1. V₄S₇ in P2₁/m, element: S: r²SCAN, with a core hole average S 2p3/2 binding energy (core-hole method) 160.95 eV, site-to-site spread in S 2p3/2 binding energy (max − min) 0.49 eV